Q: What does r2SCAN meta-GGA give for V_Tl[0] (next to 2 In, 6 Tl and 4 Y) in Y2Tl5In [I4/mmm] (32-atom cell)?
A: The density of states within about 0.4 eV of the Fermi level is 0.477 states/eV per atom.

Q: What does LAK give for a neutral Si-on-Co antisite in Co3NiSi8 [Pm-3m] (24-atom cell)?
A: The density of states within about 0.4 eV of the Fermi level is 0.210 states/eV per atom.

Q: What does DFT (PBE) give for Cs_Rb in RbAu4In2 [I4/mcm] (1 in 4)?
A: The density of states within about 0.4 eV of the Fermi level is 0.337 states/eV per atom.

Q: What does RPBE give for HfTi2N3 [I4/mmm]?
A: The density of states within about 0.4 eV of the Fermi level is 0.393 states/eV per atom.

Task: estimate the DFT-LDA result for Si_Al (next to 4 Cu and 4 Ir) in IrCoCuAl3 [P4mm] (1 in 12).
Answer: density of states within about 0.4 eV of the Fermi level 0.349 states/eV per atom, net spin moment of the cell 0.005 μB and largest spin moment on one atom 0.001 μB

Q: What does DFT (PBEsol) give for Bi_Si (site 4 of 5) in SnSi5C4Ge2 [P3m1] (1 in 15)?
A: The density of states within about 0.4 eV of the Fermi level is 0.154 states/eV per atom.

Task: estimate the DFT-LDA result for IrPt2PdSi4 [Pm] (under +2% of biaxial strain in the (001) plane (on the ordered crystal's own axes)).
Answer: density of states within about 0.4 eV of the Fermi level 0.242 states/eV per atom

Q: What does DFT (PBE) give for MnCoS2 [P-3m1]?
A: The density of states within about 0.4 eV of the Fermi level is 0.626 states/eV per atom, the spin polarisation near the Fermi level is 7.11 % and the largest spin moment on one atom is 2.448 μB.

Q: What does DFT (PBEsol) give for PdPtTe2 [Pm]?
A: The density of states within about 0.4 eV of the Fermi level is 0.289 states/eV per atom.

Q: What does DFT (PBE) give for Hf2CN [C2/m]?
A: The density of states within about 0.4 eV of the Fermi level is 0.207 states/eV per atom.

Task: estimate the r2SCAN meta-GGA result for vanadium replacing W in NbWSe4 [P-6m2] (1 in 4) (remark: doubtful).
Answer: density of states within about 0.4 eV of the Fermi level 0.503 states/eV per atom

Q: What does revPBE give for W_Mo in ScTaMo4 [F-43m] (25% W)?
A: The density of states within about 0.4 eV of the Fermi level is 0.541 states/eV per atom.

Q: What does GFN1-xTB (tight binding) give for V_Si[0] (next to 4 Ge) in Si2CGe [Pmm2] (32-atom cell)?
A: The density of states within about 0.4 eV of the Fermi level is 0.193 states/eV per atom.

Q: What does DFT (PBEsol) give for Pb_Bi in NdBi2O4Br [P4/mmm] (1 in 8)?
A: The density of states within about 0.4 eV of the Fermi level is 0.608 states/eV per atom, the spin polarisation near the Fermi level is 99.51 %, the net spin moment of the cell is 10.99 μB and the largest spin moment on one atom is 2.652 μB.

Task: estimate the DFT (PBEsol) result for FeVO3 [R3c] (remark: doubtful).
Answer: density of states within about 0.4 eV of the Fermi level 0.605 states/eV per atom, spin polarisation near the Fermi level -89.55 % and largest spin moment on one atom 3.592 μB

Task: estimate the r2SCAN meta-GGA result for Ta3Zr2NbN3 [Cm].
Answer: density of states within about 0.4 eV of the Fermi level 0.329 states/eV per atom and energy of mixing from TaNbN and TaZrN in the P31m structure -12.01 meV/atom

Task: estimate the r2SCAN+SOC result for As_P in TiWCP [R3m] (1 in 7).
Answer: density of states within about 0.4 eV of the Fermi level 0.470 states/eV per atom

Q: What does DFT (PBE) give for Zr4C3N [Pm-3m]?
A: The density of states within about 0.4 eV of the Fermi level is 0.215 states/eV per atom.

Q: What does rVV10 give for P_C (next to 3 Nb and 3 Zr) in ZrNb3C4 [R-3m] (25% P)?
A: The density of states within about 0.4 eV of the Fermi level is 0.418 states/eV per atom.

Q: What does DFT-LDA give for Sb_Se in a sheet of HfSeTe (25% Sb)?
A: The density of states within about 0.4 eV of the Fermi level is 0.280 states/eV per atom.

Task: estimate the PBE+D3(BJ) result for Nb substituting for Ta in TaWS3Se [P3m1] (11.1% Nb) (remark: doubtful: the cells may differ in a second way, such as a distortion that only some of them made, so their differences needn't come from the stated change).
Answer: density of states within about 0.4 eV of the Fermi level 0.322 states/eV per atom

Q: What does DFT (PBEsol) give for Al_Sn in a sheet of NbSnS4 (25% Al) (remark: doubtful)?
A: The density of states within about 0.4 eV of the Fermi level is 0.289 states/eV per atom.

Q: What does r2SCAN+rVV10 give for NbMo2S6 [Cm] (remark: doubtful)?
A: The density of states within about 0.4 eV of the Fermi level is 0.323 states/eV per atom.

Q: What does DFT (PBEsol) give for Mn_Ga[0] in MnPtGa [P63/mmc] (36-atom cell)?
A: The density of states within about 0.4 eV of the Fermi level is 0.600 states/eV per atom, the spin polarisation near the Fermi level is -28.56 %, the net spin moment of the cell is 45.09 μB and the largest spin moment on one atom is 3.365 μB.